Simulation summary

PET-OMat-S (machine-learned potential) predicts that tetragonal Fe2Pd5Ni2Si (#123) has an elastic stiffness coefficient c44 of 81.75 GPa, a ν_VRH of 0.339, an aggregate compressional wave velocity VP of 4.887 km s⁻¹, a polycrystalline transverse sound velocity of 2.410 km s⁻¹ and a ΘD (elastic) of 337.1 K.